Simulation summary

Task: estimate the HSE06 hybrid DFT result for β-Ga₂O₃ (+2% axial strain in the [010] direction).
Answer: calculated band gap 4.11 eV
Experiment gives unstrained Ga2O3 (β, C2/m) a band gap of 4.8 eV (298 K).

Q: What does evGW0@r2SCAN give for AgCN (P6mm)?
A: The calculated band gap is 2.93 eV.

Task: estimate the HISS+SOC result for PbSnTeSe (P2₁/m) (sheared by +3.6% between the [100] and [010] axes).
Answer: calculated band gap 0.61 eV

Q: What does r2SCAN meta-GGA give for Sc₂O₂Se (P3̄m1)?
A: The calculated band gap is 1.46 eV.

Task: estimate the HSE12+SOC result for ordered In₀.₂₅Ga₀.₇₅P₀.₂₅Sb₀.₇₅ (P3m1).
Answer: calculated band gap 0.27 eV

Task: estimate the r2SCAN+rVV10 result for Sc₆Al₂CN (Fm3̄m).
Answer: calculated band gap 0.00 eV

Task: estimate the HSE06 hybrid DFT result for TaSn₃S₅Se₃ (Pm) (with the lattice vectors of VSn₃S₅Se₃).
Answer: calculated band gap 0.00 eV

Task: estimate the M08-HX result for SrCu₂SiS₃Se (P1) (+1.6% biaxial strain parallel to (001), zero out-of-plane strain).
Answer: calculated band gap 4.93 eV

Q: What does PBEsol+SOC give for ordered Ge₀.₅Sn₀.₅STe (P3m1) (with the lattice vectors of TiSnS₂Te₂)?
A: The calculated band gap is 0.00 eV.

Q: What does HSE06 hybrid DFT give for Al₂TaC₃ (P3̄m1) (+2% biaxial strain parallel to (101̄0))?
A: The calculated band gap is 0.00 eV.

Task: estimate the SCAN0 result for ordered Sn₀.₂₅Ge₀.₇₅O (R3).
Answer: calculated band gap 3.54 eV

Task: estimate the HSE06 hybrid DFT result for LaAuO (P4/nmm).
Answer: calculated band gap 0.40 eV

Q: What does rSCAN give for PbMg2S2Se (Cmc21)?
A: The calculated band gap is 2.24 eV.

Task: estimate the HISS result for Sr₂N₂Cl (C2/c) (-3% biaxial strain parallel to (001), zero out-of-plane strain).
Answer: calculated band gap 0.00 eV

Q: What does HSE06+D3(BJ) give for Pt₃STe₅ (R3)?
A: The calculated band gap is 0.00 eV.

Q: What does r2SCAN meta-GGA give for rutile TiO2 (P42/mnm) (+3.6% shear strain between [110] and [001])?
A: The calculated band gap is 2.21 eV.
Measurements on unstrained TiO2 (rutile, P42/mnm) find a band gap of 3.0 eV (direct).